Calculated properties

C4H6N2Te2Ge in Pmmn / DFT (r2SCAN) / mean electron mass: 1.17 m_e
FeIr3 in Pm-3m, +1.5% uniaxial strain along [110] / DFT (PBEsol) / volume: 13.5 Å³/atom
Au5Zn in P-62m / AM05 / volume: 16.7 Å³/atom
Sn3HfSSe7 in Cm, uniaxially strained by +0.5% along [010] / GW (G0W0@r2SCAN) / theoretical smallest direct gap: 1.107 eV
CsRb3Gd4Te8 in R-3m / HSE12 / elastic constant C33: 49.05 GPa / elastic constant C44: 17.99 GPa / largest spin moment on one atom: 7.076 μB / Poisson's ratio (Hill average): 0.249 / longitudinal speed of sound in a polycrystal: 3.060 km/s / transverse speed of sound in a polycrystal: 1.770 km/s
Hf3TiSe5Te3 in P3m1, uniaxially strained by +2.4% along [1-100] / rev-vdW-DF2 / volume: 26.3 Å³/atom
BaSrAl4S8 in C222, -2% biaxial strain in the (100) plane / TPSSh / theoretical smallest direct gap: 4.743 eV
CaZrO3 in R-3c / LAK / mean electron mass: 0.74 m_e
NbSe2 in P63/mmc, (0001) in-plane biaxial strain of -3% / r2SCAN+D3(BJ) / lattice constant a: 3.365 Å / lattice constant c: 25.30 Å / density: 6.716 g/cm³ / mean distance to the nearest neighbour: 2.576 Å / shortest distance from Se to its first shell of neighbours: 2.574 Å / longest distance from Se to its first shell of neighbours: 2.579 Å; vs measured: unstrained NbSe2 (4H, P63/mmc): a = 3.44, c = 25.24 Å (phase reported at Nb excess x 0.05-0.17); unstrained NbSe2 (hexagonal, P63/mmc): density = 6.3 g/cm³ (298 K)
Ge3Sc2Se3Te3 in R3m / rev-vdW-DF2 / volume: 26.3 Å³/atom
theta-Al2Cu in I4/mcm, +2.4% biaxial strain in the (100) plane / EAM (force field) / energy relative to the unstrained cell: 11.13 meV/atom / mean in-plane stress, positive in tension: 4.783 GPa
SrW2Se6 in C2/m / DFT (PBEsol) / hole mass (harmonic mean over directions): 0.289 m_e / median energy of the optical transitions: 1.618 eV
C4O2Se4 in P21/c, (010) in-plane biaxial strain of -0.75% / HSE06+D3 / longest distance from O to its first shell of neighbours: 1.202 Å / strain normal to the (010) plane: 0.512 %
Hf3NbCN3 in Amm2, (001) in-plane biaxial strain of -1.5%, no out-of-plane cell relaxation / hybrid DFT (HSE06) / density of states within about 0.2 eV of the Fermi level: 0.240 states/eV per atom / energy relative to the unstrained cell: 12.55 meV/atom / mean in-plane stress, positive in tension: -12.18 GPa
NaZn2AlSe4 in I-42m / DFT (r2SCAN) / hole mass (harmonic mean over directions): 0.443 m_e / shear modulus (Hill average): 18.16 GPa / Young's modulus (Hill average): 48.83 GPa / elastic constant C11: 72.79 GPa / elastic constant C12: 42.30 GPa
Cu4AgGa in Cmmm / hybrid DFT (HSE06) / energy of formation: -0.02 eV/atom
Pb4N2Se in Cmcm / DFT (PBEsol) / volume: 21.8 Å³/atom
LaCoIn6 in P4/mmm / r2SCAN+SOC / density of states within about 0.2 eV of the Fermi level: 0.408 states/eV per atom
Al5SiS4 in I4/m / DFT (PBEsol) / energy of formation: -0.54 eV/atom
Sr4SbPBr2 in P21/m / DFT (r2SCAN) / energy of formation: -1.80 eV/atom
Rb3SbTe4 in I-43m / MACE-MPA-0 (machine-learned potential) / shear modulus (Hill average): 3.00 GPa / Young's modulus (Hill average): 8.14 GPa / elastic constant C11: 19.45 GPa / elastic constant C12: 4.64 GPa / elastic constant C44: 1.46 GPa / Poisson's ratio (Hill average): 0.358
Mo2S2SeTe, sheet / GW (G0W0@r2SCAN) / share of 589 nm light that the free film absorbs: 0.541 % / share of 193 nm light that the free film absorbs: 15.88 %
AuBiCo6In4 in P3m1 / DFT (r2SCAN) / volume: 17.1 Å³/atom
PbSnSeTe in Amm2 / LDA (VWN) (remark: doubtful: the gap is so narrow that the bands may be crossed or inverted) / theoretical band gap: 0.02 eV